Calculations on Bi substituting for Ge in Cu2ZnGeS2Te2 [Fmm2] (1 in 4) with DFT-PBEsol yield a density of states within about 0.4 eV of the Fermi energy of 0.268 states/eV per atom. Calculations on TlCuTiTe3 [P2_1/m] with DFT-PBEsol yield a density of states within about 0.4 eV of the Fermi energy of 0.410 states/eV per atom. Calculations on neutral antisite ruthenium on the tungsten sublattice in WRu3Ge4 [R3] (cell size N_atoms = 32) with DFT (r2SCAN) yield a density of states within about 0.4 eV of the Fermi energy of 0.570 states/eV per atom. Calculations on CaMgAl4 [F-43m] with DFT (r2SCAN) yield a density of states within about 0.4 eV of the Fermi energy of 0.442 states/eV per atom. With r²SCAN+SOC, we obtain for As substituting for Ge (site 1 of 2) in La8Ge5Sn [I-4] (1 in 10) a density of states within about 0.4 eV of the Fermi energy of 0.551 states/eV per atom. With SCAN+rVV10, we obtain for a neutral Ga vacancy in PtGaGe [F-43m] (24-atom cell) (remark: doubtful) a density of states within about 0.4 eV of the Fermi energy of 0.391 states/eV per atom. With BEEF-vdW, we obtain for MnN [I4/mmm] a density of states within about 0.4 eV of the Fermi energy of 0.488 states/eV per atom and a highest spin magnetic moment among all atomic sites of 3.019 μ_B. Measurements on MnN (θ, tetragonally distorted rocksalt, I4/mmm) find an ordered moment of 3.3 μB (for Mn, 298 K, neutron powder diffraction). With DFT (LDA), we obtain for Pt4GeSi [P4/mmm] a density of states within about 0.4 eV of the Fermi energy of 0.273 states/eV per atom. Calculations on a neutral W-on-Ti antisite in Ti2WMoS8 [Imm2] (24-atom cell) with r²SCAN+rVV10 (remark: doubtful: the average over energy may be far from the value at the Fermi level itself, and can even change the other way) yield a density of states within about 0.4 eV of the Fermi energy of 0.315 states/eV per atom. With DFT (r2SCAN), we obtain for PtNi2Cu3 [Pm] a density of states within about 0.4 eV of the Fermi energy of 0.923 states/eV per atom. With DFT-PBEsol, we obtain for a neutral vacant vanadium site in Zr2VCo3 [R-3m] (cell size N_atoms = 24) a density of states within about 0.4 eV of the Fermi energy of 1.014 states/eV per atom. Calculations on Hf substituting for V in V2PtSi2 [P4/mbm] (1 in 12) with hybrid DFT (HSE06) yield a density of states within about 0.4 eV of the Fermi energy of 0.423 states/eV per atom.